{"formula": "orthorhombic magnesium silicon nitride", "sg": "Pna21", "case": "bands: hse06, direction: fastest, kelvin: 600, field: 100, length: 50", "xc": "ensemble Monte Carlo (on r2SCAN's valleys corrected by HSE06)", "average electron transit velocity for the first 50 nm traveled in a 100 kV/cm field at 600 K [10⁷ cm/s]": 0.68, "μe along the field (Monte Carlo, 600 K) [cm²/Vs]": 85}
{"formula": "trizinc diphosphate", "sg": "P-1", "case": "bands: hse06, direction: fastest, kelvin: 600, field: 100, length: 50", "xc": "ensemble Monte Carlo (on r2SCAN's valleys corrected by HSE06)", "average electron transit velocity for the first 50 nm traveled in a 100 kV/cm field at 600 K [10⁷ cm/s]": 0.19, "μe along the field (Monte Carlo, 600 K) [cm²/Vs]": 20}